DFT results

Task: estimate the r2SCAN result for hexagonal HoMn6Sn6 (#191).
Answer: average QTAIM charge of Ho 1.49 e, average QTAIM charge of Mn 0.26 e and average QTAIM charge of Sn -0.51 e

Q: What does r2SCAN give for tetragonal Mg3CrRh4 (#123)?
A: The density of electronic states at ε_F is 0.48 per eV per atom.

Task: estimate the r2SCAN result for monoclinic Sr4AuSn (#15).
Answer: DOS(E_F) (with SOC) 0.68 per eV per atom

Task: estimate the r2SCAN result for hexagonal CaAu6Zn2 (#191).
Answer: unscreened free-carrier plasma energy ħω_p 6.38 eV, lowest unscreened intraband plasma energy over electric-field directions 5.84 eV, lowest bulk plasmon energy 8.67 eV, −ε_1/ε_2 at 633 nm 0.65, solar energy absorption of an opaque layer 29 % and daylight transmission at 10 nm thickness 32 %

Q: What does r2SCAN give for hexagonal ScPdGe (#187)?
A: The L* value is 78, the a* value is 7, the b* value is 8 and the C* is 11.

Q: What does r2SCAN give for Ti5Ga (P-62m)?
A: The imaginary part of the interband dielectric function at 0.5 eV is 42, the imaginary part of the interband dielectric function at 0.75 eV is 57, the imaginary part of the interband dielectric function at 1 eV is 53, the imaginary part of the interband dielectric function at 1.25 eV is 42, the imaginary part of the interband dielectric function at 1.5 eV is 37 and the imaginary part of the interband dielectric function at 2 eV is 24.

Task: estimate the r2SCAN result for orthorhombic Ca4AlSi3 (#25).
Answer: imaginary part of the interband dielectric function at 3 eV 12 and imaginary part of the interband dielectric function at 5 eV 6.9

Task: estimate the r2SCAN result for tetragonal Sc2Ru5GeSi2 (#127).
Answer: net magnetic moment μ 0.00 μB per atom

Q: What does r2SCAN give for monoclinic PtGeSb (#14)?
A: The imaginary part of the interband dielectric function at 3 eV is 30 and the imaginary part of the interband dielectric function at 5 eV is 10.

Q: What does r2SCAN give for monoclinic CaZnTi2O6 (#15)?
A: The number of electrons in occupied 3d states per Zn atom is 9.9, the zinc 3d band centre (filled states only, valence band top at zero) is -4.19 eV, the number of electrons in occupied 3d states per Ti atom is 2.0, the titanium 3d band centre (filled states only, valence band top at zero) is -2.77 eV, the number of electrons in occupied 2p states per O atom is 5.0 and the oxygen 2p band centre (filled states only, valence band top at zero) is -2.05 eV.

Task: estimate the r2SCAN result for tetragonal Mg3Pd12In (#123).
Answer: volume-normalized absorption cross section of a small nanosphere in water (400–700 nm) 17 μm²/μm³ and volume-normalized absorption cross section of a small nanosphere in water (700–1350 nm) 5.6 μm²/μm³

Q: What does r2SCAN+rVV10 give for monoclinic Ba3La2YTe6 (#12)?
A: The bulk modulus K is 46 GPa.

Task: estimate the r2SCAN result for ZrTiFe2 (P4/mmm).
Answer: average Bader volume of Zr 14.5 Å3, average Bader volume of Ti 10.7 Å3 and average Bader volume of Fe 17.8 Å3

Task: estimate the r2SCAN result for orthorhombic Ba2PuO3N (#71).
Answer: shortest Pu–N distance 2.10 Å, shortest Pu–O distance 2.20 Å and shortest Ba–O distance 2.61 Å

Task: estimate the r2SCAN + SOC result for monoclinic Sr4Ta2O9 (#14).
Answer: valence-band spin-splitting energy 0.00 meV, linear spin-splitting coefficient for holes 0.00 eV Å, CB spin splitting 0.00 meV and spin-splitting parameter α of the conduction band 0.00 eV Å

Q: What does r2SCAN+rVV10 give for La4Bi2SbTe (P2/m)?
A: The La 5d PDOS at E_F (states/eV/La atom) is 0.44, the La 4f PDOS at E_F (states/eV/La atom) is 0.071, the Bi 6s PDOS at E_F (states/eV/Bi atom) is 0.001, the Bi 6p PDOS at E_F (states/eV/Bi atom) is 0.073, the Sb 5s PDOS at E_F (states/eV/Sb atom) is 0.002 and the Sb 5p PDOS at E_F (states/eV/Sb atom) is 0.067.

Task: estimate the r2SCAN result for hexagonal Sc3PtAl3Ge2 (#189).
Answer: reflectivity (450 nm) 49 %, reflectivity (550 nm) 52 %, reflectivity (633 nm) 49 % and reflectivity (650 nm) 49 %

Q: What does r2SCAN give for orthorhombic YPd2Sn4 (#62)?
A: The number of electrons in occupied 4d states per Y atom is 2.1, the mean energy of the filled yttrium 4d states measured from the Fermi level is -2.88 eV, the number of electrons in occupied 4d states per Pd atom is 9.3, the mean energy of the filled palladium 4d states measured from the Fermi level is -3.83 eV, the number of electrons in occupied 5s states per Sn atom is 1.5 and the mean energy of the filled tin 5s states measured from the Fermi level is -7.49 eV.

Q: What does r2SCAN give for Sr3Ni4As4 (Immm)?
A: The unscreened free-carrier plasma energy ħω_p is 3.09 eV, the lowest unscreened intraband plasma energy over electric-field directions is 2.43 eV, the lowest bulk plasmon energy is 14.67 eV, the solar energy absorption of an opaque layer is 52 %, the daylight transmission at 10 nm thickness is 41 % and the width of the hyperbolic frequency range is 0.00 eV.

Task: estimate the r2SCAN result for Ba8RhPt2Au (P2/m).
Answer: elastic stiffness constant C11 31.6 GPa, elastic stiffness constant C12 15.6 GPa, elastic stiffness constant C13 18.6 GPa, elastic stiffness constant C22 37.6 GPa, elastic stiffness constant C23 18.2 GPa and elastic stiffness constant C33 32.1 GPa

Task: estimate the HSE06 result for Be2MnBr6 (Ibam).
Answer: largest absolute integrated magnetization in any Mn atomic sphere 4.45 μ_B

Q: What does r2SCAN give for tetragonal CaSc2Ru (#123)?
A: The density of electronic states at ε_F is 0.54 per eV per atom.

Task: estimate the r2SCAN result for hexagonal Mg14TiZn (#187).
Answer: number of electrons in occupied 3d states per Ti atom 3.3, mean energy of the filled titanium 3d states measured from the Fermi level -0.86 eV, number of electrons in occupied 3d states per Zn atom 10 and mean energy of the filled zinc 3d states measured from the Fermi level -7.35 eV

Q: What does r2SCAN give for triclinic K4Ni(N3)6·2H2O (#2)?
A: The splitting between the top valence band and the next same-spin band is 0.00 eV.

Task: estimate the r2SCAN result for monoclinic V2NiGe (#11).
Answer: average Bader volume of V 10.8 Å3, average Bader volume of Ni 13.2 Å3 and average Bader volume of Ge 16.2 Å3

Q: What does r2SCAN + SOC give for rhombohedral KLiPb2Br6 (#146)?
A: The r2SCAN gap with SOC is 2.29 eV.

Task: estimate the r2SCAN result for tetragonal LaZr2Ag (#99).
Answer: La 5d PDOS at E_F (states/eV/La atom) 1.28, La 4f PDOS at E_F (states/eV/La atom) 0.15, Zr 4d PDOS at E_F (states/eV/Zr atom) 0.69 and Ag 4d PDOS at E_F (states/eV/Ag atom) 0.039

Q: What does r2SCAN give for orthorhombic AgCrSnSe2S2 (#44)?
A: The hull distance is 12 meV atom⁻¹, the energy of cohesion is 3.54 eV per atom, the density ρ is 5.34 g/cm³ and the formation energy with SOC is -0.594 eV per atom.

Q: What does r2SCAN+rVV10 give for Na3Ac2PuSe6 (C2/m)?
A: The width of the fully spin-polarized energy window below the VBM is 1.02 eV and the opposite-spin CBM relative to the overall CBM is 0.81 eV.

Q: What does r2SCAN give for trigonal lead tetragermanate (#150)?
A: The electron effective mass in the ab plane is 0.82 m_0 and the electron effective mass along [001] is 0.88 m_0.

Task: estimate the r2SCAN result for monoclinic Sr2AgAu6Ga (#12).
Answer: average QTAIM charge of Sr 1.50 e, average QTAIM charge of Ag -0.04 e, average QTAIM charge of Au -0.60 e and average QTAIM charge of Ga 0.60 e

Task: estimate the r2SCAN+rVV10 result for KCuIF (P3m1).
Answer: shortest Cu–F distance 2.01 Å, shortest K–F distance 2.53 Å and shortest Cu–I distance 2.59 Å